First-principles data

Within rev-vdW-DF2, the reaction SiH3Cl* → SiH3* + Cl* on Ni/Si-terminated NiSi(111) precovered with 1.9 Me-amd per nm² (1.54 nm² cell, Me-amd: N,N'-dimethylacetamidinate) (remark: the saddle has no imaginary mode on a rigid slab; the layer rearranges into a higher form than its reference, and a lower one may exist; the search may have missed a lower arrangement of the layer; a lower path, on which other bonds change too, may exist; the barrier may be too low, as DFT didn't follow the whole path; getting through the layer probably has a higher barrier) is found to have a Si-Cl distance in the transition state (breaking bond) of 3.86 Å, a net Bader charge on the adsorbate in the transition state of -0.82 e and a zero-point correction to the forward barrier of -0.03 eV.
Within RPBE//rev-vdW-DF2, the SiH3N(CH3)2 adsorbate on the Si termination of CoSi2(111) with an existing CH2CHCH2 adlayer (6.3 CH2CHCH2 nm⁻²) (slab cell with a surface area of 1.12 nm²) (remark: the same calculation in rev-vdW-DF2 missed its lab check on clean surfaces; the surface itself rearranges; the search may have missed a lower arrangement of the layer; it binds differently on the clean surface) is found to have a change in adsorption energy from the clean surface (positive if weaker) of 0.14 eV.
Sn_Hf–Ta_Hf in monoclinic HfO2 in P21/c (total magnetic moment 0 μB for q = +1 and 1 μB for q = 0, metastable configuration at q = 0) was studied in r2SCAN meta-GGA (remark: one charge is never the lowest (negative U); such barriers missed their lab check, and real ones can be far lower), where its Marcus capture barrier (electron capture at charge +1) equals 0.00 eV.
Within LAK on r²SCAN+rVV10 geometries, γ-InSe (R3m) with Cl on 2% of the Se sites (3.4×10²⁰ cm⁻³) (bulk layered crystal, periodic array of neutral dopants, site beside 3 In (in its layer's upper half, along z), at the undoped r2SCAN+rVV10 lattice, no spin-orbit coupling) (remark: not checked against measurements; the sampled k-points may miss some valleys) is found to have a Fermi level above the conduction band edge (undoped host with as many electrons in jellium) of 0.607 eV.
Within harmonic transition-state theory on RPBE//rev-vdW-DF2, the reaction (MeCp)* → cyclo[C(CH2)CHCHCHCH]* + H* on Al-terminated D023-ZrAl3(110) is found to have a log10 of the forward rate constant in s⁻¹ (200 °C) of -1.6, a log10 of the forward rate constant in s⁻¹ (300 °C) of 0.8, a log10 of the forward rate constant in s⁻¹ (400 °C) of 2.5 and a log10 of the backward rate constant in s⁻¹ (300 °C, per site at unit coverages) of 4.1.
Within r²SCAN with a full core hole, an O atom (neighbours Ga at 1.93 Å (which has 4 O), In at 2.23 Å (5 O), In at 2.24 Å (6 O), In at 2.31 Å (5 O)) in amorphous In-Ga-Zn oxide (In:Ga:Zn = 3:1:2) (defect-free, quenched sample 5, 1 eV broadening, energy scale calibrated to ZnO's measured peak) (remark: not checked against measurements; a learned potential made the glass) is found to have a peak cross-section of the O K-edge absorption (1st of 2 peaks) of 1.14 Mb and a peak cross-section of the O K-edge absorption (2nd of 2 peaks) of 0.78 Mb.
A surface Co atom (bonded to 9 Co, and to Cl and Mo of the adsorbate; 0.1 Å above the adsorbate-free surface's top heavy atom; one of 2 alike) beside the adsorbed product of the step MoCl3* → MoCl2* + Cl* (earlier: MoCl5 dissociates at its bond to Cl, then the fragment gives Cl to the face) on pristine cobalt (0001) substrate (coverage 1.19 × 10¹⁴ cm⁻²) was studied in RPBE ΔSCF on r²SCAN+rVV10 geometries (remark: its lab check passed, but had no case like this; the product may have lower forms; about the mean of a spin-split line), where its core-level Co 2p3/2 binding-energy shift (relative to the substrate's own line) equals -0.16 eV.
Within r²SCAN+rVV10, layered hexagonal (held flat) AlN with In on 8.33% of the cation sites and Gd on 8.33% of the cation sites (stress-free, one quasi-random Al40In4Gd4N48 cell) (remark: not checked against measurements) is found to have an energy relative to the wurtzite phase of 279.0 meV per formula unit.
Within r2SCAN meta-GGA, an O atom (bonded to 2 In and 1 Ga; 2.43 Å from the defect) at an O vacancy holding two H (charge 0; as two H on metals; the missing O was bonded to 2 Ga; nearest metals Ga at 1.7 Å, Ga at 1.9 Å, Ga at 2.6 Å, In at 3.4 Å and In at 3.5 Å) in amorphous oxide of In and Ga in the atomic ratio 1:2 (remark: such values missed their lab check; a learned potential made the glass; includes a lasting rearrangement of the glass) is found to have a quadrupole coupling C_Q of ¹⁷O of 5.45 MHz and a field-gradient asymmetry η of 0.37.
Ag on Al's site in Al2SbAs in P-4m2 (an ordered alloy) was studied in r²SCAN+rVV10, where its Bader charge of the Ag atom (defect charge -1) equals -0.01 e and its Bader charge of the Ag atom (defect charge -2) equals -0.02 e.
the gas-phase reaction (C5H5)Ta(CO)4 + HCl → TaCl(CO)4 + C5H6 was studied in r²SCAN-D4//ωB97X-D3(BJ) (remark: the same calculation in ωB97M-V missed its lab check on transition metals' reaction enthalpies), where its reaction enthalpy at 298 K equals 79.7 kJ/mol.
The ligand transfer Cl* + HCOOH → HCOO* + HCl, which hands HCOO to the added Co atom (originally bonded to 4 Cl) on CoCl2(10-14) with one added CoCl2 unit (1.49 nm² cell) was studied in transition-state theory on HSE06-D3(BJ)//r²SCAN+rVV10 (remark: r2SCAN+rVV10 missed its lab check on barriers; a lower path may exist; the products lie above the transition state; the saddle may be that of another motion), where its log10 of the rate of crossing the barrier in s⁻¹ (from the gas at 1 Torr, per free site, 250 °C) equals 2.9, its log10 of the rate of crossing the barrier in s⁻¹ (from the gas at 1 Torr, per free site, 350 °C) equals 2.7, its log10 of the rate constant of crossing the barrier in s⁻¹ (from the adsorbed state, 150 °C) equals 1.3, its log10 of the rate constant of crossing the barrier in s⁻¹ (from the adsorbed state, 250 °C) equals 3.7 and its log10 of the rate constant of crossing the barrier in s⁻¹ (from the adsorbed state, 350 °C) equals 5.3.
A surface Ga atom (bonded to 2 O and 2 F, and to 2 Cl of the adsorbate; 0.9 Å below the adsorbate-free surface's top heavy atom) beside reacted HfCl4 (split into Cl3Hf (on F and Ga) and Cl (on Ga)) on fluorinated β-Ga2O3(010) with 2.9 terminal and 8.7 bridging F per nm² (coverage 0.73 × 10¹⁴ cm⁻²) was studied in HSE06 ΔSCF on r²SCAN+rVV10 geometries (remark: its lab check passed, but had no case like this; the surface is metastable, as it has a lower form; other products may be lower), where its core-level Ga 2p3/2 binding-energy shift (relative to the substrate's own line) equals 0.81 eV.
Within BEEF-vdW on rev-vdW-DF2 geometries, an ordered monolayer of the carboxylic acid C13H26O2 (R-COOH → RCOO* + ½ H2, R = dodecyl) on bare WC(0001), ending in W (surface density 4.55 molecules per nm², 1 in each cell) (remark: not checked against measurements; a carboxylate has bent over, and binds through its carbon too) is found to have a reaction energy per molecule (from the uncoated surface and the gas, negative if favourable) of -2.05 eV.
the gas-phase dissociative electron attachment e⁻ + Co(CO)(NO)(PMe3) → Co(CO)(PMe3) + NO⁻ was studied in ωB97M-V//ωB97X-D3(BJ) (remark: not checked against measurements; spin-contaminated), where its thermochemical threshold energy at 0 K equals 1.63 eV.
Within optB88-vdW//rev-vdW-DF2, the reaction Ru(EtCp)2* + O* → Ru(EtCp)* + cyclo[C(CH2CH3)(O)CHCHCHCH]* on Ru(10-15) precovered with 5.9 O per nm² (slab cell with a surface area of 1.69 nm²) (remark: the same calculation in rev-vdW-DF2 missed its lab check on clean surfaces' barriers; the layer rearranges into a higher form than its reference, and a lower one may exist; the search may have missed a lower arrangement of the layer; only an estimate, as no saddle converged; the clean surface's cell may differ in width; the clean surface's value is doubtful) is found to have an energy of the transition state less that on the clean surface, both relative to the gas of 2.13 eV.
Within GGA-PBEsol, the band of the C-C stretch of CH3 bonded to C (mixed with the N-C stretch of CH2 bonded to C and N; the lower in wavenumber of 2 such; one mode per cell) at the reacting site after the step O-H* + Hf(NEtMe)4 → O-Hf(NEtMe)3* + HNEtMe on Si(100)-(2×1) with coadsorbed OH and H (one pair per dimer, all OH along one edge of the dimer row) (1.2 nm² per periodic cell) (remark: not checked against measurements; the product may have lower forms; rough, from few k-points) is found to have an infrared intensity (per cell, summed over both in-plane directions) of 72 km/mol.
SiH2I2* ⟶ SiH2I* + I* on a 15.8 nm⁻² Si-precovered, Si-terminated PtSi(011) surface (b < a < c) (slab cell with a surface area of 1.58 nm²) was studied in RPBE//rev-vdW-DF2 (remark: the surface itself rearranges; the layer rearranges into a lower form than its reference; the search may have missed a lower arrangement of the layer), where its reverse activation barrier from the separately adsorbed products equals 1.71 eV.
Within HSE06 on r²SCAN geometries, an O atom (bonded to 3 Ga; 3.94 Å from the defect) at interstitial H (charge -1; as a hydroxyl; nearest metals Ga at 2.3 Å, Ga at 2.4 Å, Ga at 2.6 Å, Ga at 2.7 Å and Ga at 2.8 Å) in amorphous phase of In-Ga-Zn-O with 1:4:1 cation stoichiometry (remark: such values missed their lab check; a learned potential made the glass; metals trap two of the electrons, and in HSE06 such forms are almost never as stable as charge +1; includes a lasting rearrangement of the glass) is found to have a quadrupole coupling C_Q of ¹⁷O of 5.74 MHz.
a parallel bilayer of GaSe-type InS on SnSe2 sliding from AbC AbbA to AbC BccB stacking (sites lettered from the bottom, anions in capitals, strained to a common lattice) was studied in DFT-LDA (remark: not checked against measurements), where its lattice constant equals 3.788 Å, its change in the electrostatic potential step (vacuum above minus below) equals -0.5 mV, its switchable 2D polarization (half the magnitude of the change in the vertical dipole per area) equals 0.002 pC/m, its sliding barrier (out of AbC AbbA stacking) equals 23.36 meV per unit cell, its sliding barrier per area (out of AbC AbbA stacking) equals 1.881 meV/Å² and its sliding barrier (out of AbC BccB stacking) equals 17.58 meV per unit cell.
A Zn atom (bonded to 6 O at 2.01 to 2.44 Å) in amorphous In-Ga-Zn oxide (In:Ga:Zn = 5:1:6) (defect-free, quenched sample 7) was studied in LAK on r²SCAN geometries (remark: such values missed their lab check; a learned potential made the glass), where its quadrupole coupling C_Q of ⁶⁷Zn equals -21.9 MHz.
Within RPBE on r²SCAN geometries, migration of the Rh interstitial in hexagonal ZrB2 in P6/mmm (remark: not checked against measurements) is found to have a migration barrier (within the (001) plane) of 2.90 eV, a migration barrier (in all three dimensions) of 3.09 eV, an energy of the true interstitial above the lowest form, where it takes a host atom's site of 2.42 eV and a migration barrier as a true interstitial, never resting on a host atom's site of 0.49 eV.
gaseous ScCp2Br⁻ (doublet, anion of: bromobis(cyclopentadienyl)scandium) was studied in ωB97X-D3(BJ), where its zero-point energy equals 4.583 eV.
Within r²SCAN+rVV10//rev-vdW-DF2, the CC(O)CHC(O)O/Pt(111) adsorption system (remark: the same calculation in rev-vdW-DF2 missed its lab check) is found to have a formation energy (against CH4(g), H2O(g) and H2(g)) of 7.32 eV.